Simulation summary

An O atom (bonded to 1 Ga and 2 Zn; to 1 In, 1 Ga and 2 Zn without the defect; 2.79 Å from the defect) at interstitial H (charge -1; as H on metal; nearest metals Ga at 1.6 Å, Zn at 2.0 Å, Ga at 2.7 Å, Ga at 2.8 Å and Zn at 3.0 Å) in amorphous InGaZnO4 quenched at 3 K/ps was studied in LAK on r2SCAN geometries (remark: such values missed their lab check; a learned potential made the glass; usually not the lowest form at this charge), where its ¹⁷O QCC (C_Q) equals 3.25 MHz. an isolated pair of neutral V and La atoms (lowest electronic state found, relative to the separate atoms) was studied in scalar-relativistic PBE0 (remark: not checked against measurements), where its interatomic potential at 0.3 Å equals 8100.4 eV, its interatomic potential at 0.35 Å equals 5469.4 eV, its interatomic potential at 0.4 Å equals 3854.8 eV, its interatomic potential at 0.45 Å equals 2773.6 eV, its interatomic potential at 0.5 Å equals 1992.7 eV and its interatomic potential at 0.6 Å equals 1070.7 eV.